Computed values

1. amorphous SiO2 with a surface OH density of 4.1 nm⁻², surface O atom (bonded to Si, and to Al of the adsorbate; 0.3 Å below the adsorbate-free surface's top heavy atom) beside the adsorbed product of the step O-H* + AlCl3 → O-AlCl2* + HCl, 0.69 nm⁻² coverage: HSE06 ΔSCF on r²SCAN+rVV10 geometries (remark: its lab check passed, but had no case like this; one small patch, and a learned potential made the glass; the surface is metastable, as it has a lower form; the product may have lower forms) O 1s binding energy (referenced to the vacuum level of the adsorbate-free surface, calibrated to one measured line) 537.10 eV, O 1s binding energy shift relative to the substrate peak -1.07 eV